Calculated properties

| compound | symmetry | case | theory | remark | result |
|---|---|---|---|---|---|
| Mo1 Te8 Ti1 W2 | P3m1 | neutral tungsten vacancy (site 2 of 2), 36-atom supercell, referenced to the pure elements | PET-OMat-S (machine-learned potential) | doubtful: it includes the strain energy of another functional's geometry | ΔE_f 2.13 eV |
| Cu2 Ir1 Ni1 | P4mm | - | PBEsol+SOC | - | mean density of states in a window of roughly ±0.2 eV centred on E_F 0.994 states/eV per atom |